the ligand exchange [Ga(C₂H₄NO₂)(H₂O)₄]²⁺ + C₂H₄NO₂⁻ ⇄ [Ga(C₂H₄NO₂)₂(H₂O)₂]⁺ + 2 H₂O in aqueous medium (ligand, in any protonation state: glycinate) was studied in DLPNO-CCSD(T)/CBS//B3LYP-D4 plus ωB97M-V/SMD solvation with no outer waters (remark: the same calculation in ωB97M-V/SMD missed its lab check; the method's mean absolute error on like measurements is 9.5 log units), where its log10 of the complex formation constant at 25 °C equals 21.1.

Within ωB97M-V/SMD//B3LYP-D4 with 12 explicit outer waters, the aqueous equilibrium [Ru(H2O)6]³⁺ + C6H8N3O2⁻ ⇌ [Ru(C6H8N3O2)(H2O)3]²⁺ + 3 H2O (ligand, in any protonation state: L-histidinate) (remark: this method missed its lab check; the method's mean absolute error on like measurements is 1.8 log units) is found to have a log10 of the complex formation constant at 25 °C of 25.9 and a standard reaction Gibbs energy at 25 °C of -148.0 kJ mol⁻¹.

Within ωB97M-V/SMD//B3LYP-D4 with no outer waters, the aqueous equilibrium [Al(H2O)6]³⁺ + CH3O3S⁻ ⇌ [Al(CH3O3S)(H2O)5]²⁺ + H2O (ligand, in any protonation state: methanesulfonate) (remark: this method missed its lab check; the method's mean absolute error on like measurements is 8.1 log units) is found to have a log10 of the complex formation constant at 25 °C of 4.8 and a standard reaction Gibbs energy at 25 °C of -27.2 kJ mol⁻¹.

Within ωB97M-V/SMD//B3LYP-D4 with no outer waters, the ligand exchange reaction [VOCl(H₂O)₄]⁺ + Cl⁻ → [VOCl₂(H₂O)₃] + H₂O in water (remark: this method missed its lab check; the method's mean absolute error on like measurements is 8.1 log units) is found to have a log10 of the complex formation constant at 25 °C of 7.7 and a standard reaction Gibbs energy at 25 °C of -44.0 kJ mol⁻¹.

the reaction of [Cr(H₂O)₆]³⁺ with HO₂⁻ in water to give [Cr(HO₂)(H₂O)₅]²⁺ and H₂O (ligand, in any protonation state: peroxide) was studied in PBE0-D3(BJ)/SMD//B3LYP-D4 with 12 explicit outer waters (remark: the same calculation in ωB97M-V/SMD missed its lab check; the method's mean absolute error on like measurements is 2.2 log units), where its log10 of the complex formation constant at 25 °C equals 7.7.

[Pb(NH₃)(H₂O)₅]²⁺ + NH₃ = [Pb(NH₃)₂(H₂O)₂]²⁺ + 3 H₂O (aqueous) was studied in PBE0-D3(BJ)/SMD//B3LYP-D4 with no outer waters (remark: the same calculation in ωB97M-V/SMD missed its lab check; the method's mean absolute error on like measurements is 8.8 log units), where its log10 of the complex formation constant at 25 °C equals 6.1.

Within LC-ωPBE-D3(BJ)/SMD//B3LYP-D4 with no outer waters, [Bi(H₂O)₈]^3+ + C₂O₄^2- = [Bi(C₂O₄)(H₂O)₆]^+ + 2 H₂O (aqueous) (ligand, in any protonation state: oxalate) (remark: the same calculation in ωB97M-V/SMD missed its lab check; the method's mean absolute error on like measurements is 8.8 log units) is found to have a log10 of the complex formation constant at 25 °C of 20.3.

Within r2SCAN-D4/SMD//B3LYP-D4 with 12 explicit outer waters, the aqueous equilibrium [In(H2O)6]³⁺ + C3H5NO2S²⁻ ⇌ [In(C3H5NO2S)(H2O)4]⁺ + 2 H2O (ligand, in any protonation state: L-cysteinate) (remark: the same calculation in ωB97M-V/SMD missed its lab check; the method's mean absolute error on like measurements is 1.9 log units) is found to have a log10 of the complex formation constant at 25 °C of 18.9.

Within r2SCAN-D4/SMD//B3LYP-D4 with no outer waters, the ligand substitution [Ru(H₂O)₆]³⁺ + C₅HF₆O₂⁻ → [Ru(C₅HF₆O₂)(H₂O)₄]²⁺ + 2 H₂O in water (ligand, in any protonation state: hexafluoroacetylacetonate) (remark: the same calculation in ωB97M-V/SMD missed its lab check; the method's mean absolute error on like measurements is 8.8 log units) is found to have a log10 of the complex formation constant at 25 °C of 18.1.

Within ωB97M-V/SMD//B3LYP-D4 with 12 explicit outer waters, the ligand substitution [Ga(H₂O)₆]³⁺ + C₃H₆NO₃⁻ → [Ga(C₃H₆NO₃)(H₂O)₄]²⁺ + 2 H₂O in water (ligand, in any protonation state: L-serinate) (remark: this method missed its lab check; the method's mean absolute error on like measurements is 1.8 log units) is found to have a log10 of the complex formation constant at 25 °C of 9.7 and a standard reaction Gibbs energy at 25 °C of -55.6 kJ mol⁻¹.

the ligand exchange reaction [RuF₂(H₂O)₄]⁺ + F⁻ → [RuF₃(H₂O)₃] + H₂O in water was studied in PBE0-D3(BJ)/SMD//B3LYP-D4 with 12 explicit outer waters (remark: the same calculation in ωB97M-V/SMD missed its lab check; the method's mean absolute error on like measurements is 2.2 log units), where its log10 of the complex formation constant at 25 °C equals -1.8.

the ligand exchange [Cu(H₂O)₆]²⁺ + C₂H₄NO₂⁻ ⇄ [Cu(C₂H₄NO₂)(H₂O)₄]⁺ + 2 H₂O in aqueous medium (ligand, in any protonation state: glycinate) was studied in r2SCAN-D4/SMD//B3LYP-D4 with no outer waters (remark: the same calculation in ωB97M-V/SMD missed its lab check; the method's mean absolute error on like measurements is 8.8 log units), where its log10 of the complex formation constant at 25 °C equals 19.9.

Within PBE0-D3(BJ)/SMD//B3LYP-D4 with 12 explicit outer waters, the ligand exchange reaction [Ru(H₂O)₆]²⁺ + C₃H₄N₂ → [Ru(C₃H₄N₂)(H₂O)₅]²⁺ + H₂O in water (ligand, in any protonation state: imidazole) (remark: the same calculation in ωB97M-V/SMD missed its lab check; the method's mean absolute error on like measurements is 2.2 log units; a structure keeps a stray imaginary mode) is found to have a log10 of the complex formation constant at 25 °C of 10.9.

Within PBE0-D3(BJ)/SMD//B3LYP-D4 with no outer waters, the aqueous-phase equilibrium with reactants [Cu(H₂O)₄]⁺ + C₆H₁₅NO₃ and products [Cu(C₆H₁₅NO₃)(H₂O)]⁺ + 3 H₂O (ligand, in any protonation state: triethanolamine) (remark: the same calculation in ωB97M-V/SMD missed its lab check; the method's mean absolute error on like measurements is 8.8 log units) is found to have a log10 of the complex formation constant at 25 °C of 8.2.

the aqueous equilibrium [Ga(H2O)6]³⁺ + C3H6NO2⁻ ⇌ [Ga(C3H7NO2)(OH)(H2O)4]²⁺ + H2O (ligand, in any protonation state: β-alaninate) was studied in r2SCAN-D4/SMD//B3LYP-D4 with no outer waters (remark: the same calculation in ωB97M-V/SMD missed its lab check; the method's mean absolute error on like measurements is 8.8 log units), where its log10 of the complex formation constant at 25 °C equals 24.2.

the aqueous equilibrium [Pb(H2O)6]²⁺ + C3H3N2⁻ ⇌ [Pb(C3H4N2)(OH)(H2O)2]⁺ + 3 H2O (ligand, in any protonation state: imidazole) was studied in ωB97M-V/SMD//B3LYP-D4 with no outer waters (remark: this method missed its lab check; the method's mean absolute error on like measurements is 8.1 log units), where its log10 of the complex formation constant at 25 °C equals 14.0 and its standard reaction Gibbs energy at 25 °C equals -80.1 kJ mol⁻¹.